La3Ti2N5I2 in I4/mmm
functional: r²SCAN
net magnetic moment: 0.00 μB per atom

tetragonal U3AsN4 in P4/mmm
functional: r²SCAN
net magnetic moment: 0.38 μB per atom

triclinic RuMo2Se4 in P1
functional: r²SCAN
net magnetic moment: 0.00 μB per atom

monoclinic Na2Ba(O2)2 in C2/m
functional: r²SCAN
net magnetic moment: 0.00 μB per atom

NaSn4(PO4)3 in R3c
functional: r²SCAN
net magnetic moment: 0.00 μB per atom

hexagonal CaMg6Pt3 in P-6m2
functional: r²SCAN
net magnetic moment: 0.00 μB per atom

K2NiF4-type rubidium tetrafluorozincate
functional: GGA-PBE
net magnetic moment: 0.00 μB per atom

Li3BN2 in I4/mmm
functional: r2SCAN+rVV10
net magnetic moment: 0.00 μB per atom

tetragonal Cs6Te2S in P42/mnm
functional: GGA-PBE
net magnetic moment: 0.00 μB per atom

orthorhombic CaZn in Pnma
functional: r2SCAN+rVV10
net magnetic moment: 0.00 μB per atom

orthorhombic ScMnAl in Imma
functional: r²SCAN
net magnetic moment: 0.00 μB per atom

trigonal ScTaBe2B2 in P-3m1
functional: r²SCAN
net magnetic moment: 0.00 μB per atom

MnTc2N3 in P4/mmm
functional: r²SCAN
net magnetic moment: 0.00 μB per atom

Zr4Ir6Ge7 in Im-3m
functional: GGA-PBE
net magnetic moment: 0.00 μB per atom

orthorhombic CaFe2N3 in Cmc21
functional: r²SCAN
net magnetic moment: 0.00 μB per atom

orthorhombic NaCr2O4 in Cmcm
functional: r²SCAN
net magnetic moment: 0.00 μB per atom

hexagonal Na2Pt6Tl5 in P6/mmm
functional: r²SCAN
net magnetic moment: 0.00 μB per atom

AlNbN2 in P63/mmc
functional: r²SCAN
net magnetic moment: 0.00 μB per atom

cubic MgPdTe in F-43m
functional: r2SCAN+rVV10
net magnetic moment: 0.00 μB per atom

Li2VI4 in Cmmm
functional: r2SCAN+rVV10
net magnetic moment: 0.00 μB per atom

frankdicksonite (barium difluoride)
functional: HSE
net magnetic moment: 0.00 μB per atom

monoclinic Ta4W4Os in C2/m
functional: GGA-PBE
net magnetic moment: 0.00 μB per atom

tetragonal TaW3Ni in P4/nmm
functional: GGA-PBE
net magnetic moment: 0.00 μB per atom

orthorhombic Mn2Fe2O5 in Cmcm
functional: r²SCAN
net magnetic moment: 0.00 μB per atom

Li3CaMnN3 in R-3
functional: GGA-PBE
net magnetic moment: 0.00 μB per atom

orthorhombic Ba2TaMoO6 in Cmcm
functional: r²SCAN
net magnetic moment: 0.00 μB per atom

orthorhombic ZrIr in Cmcm
functional: GGA-PBE
net magnetic moment: 0.00 μB per atom

orthorhombic Cs2PdI4Cl in Amm2
functional: r2SCAN+rVV10
net magnetic moment: 0.00 μB per atom

orthorhombic ScZrGe2 in Amm2
functional: GGA-PBE
net magnetic moment: 0.00 μB per atom

cubic MnCuP in F-43m
functional: r2SCAN+rVV10
net magnetic moment: 0.00 μB per atom

orthorhombic Ba2Y2Mn4O11 in Cmmm
functional: r2SCAN+U
net magnetic moment: 0.00 μB per atom

orthorhombic Pb2GeSiO6 in Pmn21
functional: r²SCAN
net magnetic moment: 0.00 μB per atom